Simulation summary

crystal & system & theory & remark & defect concentration n$_d$ that lowers κ$_L$ by 10% at 300 K [per cm³] & defect concentration n$_d$ that lowers κ$_L$ by 50% at 300 K [per cm³] \\
\hline
3C-SiC & N interstitial (N$_\text{i}$), neutral charge state with 1 unpaired electron & HSE06 (partly with r2SCAN force constants) + T-matrix and Boltzmann transport & the same calculation in r2SCAN missed its lab check; leaves out scattering by the defect's spin or reorientation; may not be converged in the phonon mesh; from a small supercell, whose images affect the defect strongly & 3.7e+18 & 7.3e+19 \\